* PbCO3 in Pmmn, at 4 GPa: TASK conduction-band effective mass 1.36 m0
* elpasolite BiAgCs2Br6: DFT-LDA conduction-band effective mass 0.27 m0
* C30H18 in P21/c, No. 14, at 6 GPa: r2SCAN+D3(BJ) conduction-band effective mass 1.33 m0
* Li2HgGeS2Se2 in Fmm2, +1% biaxial strain in the (001) plane: WC conduction-band effective mass 0.17 m0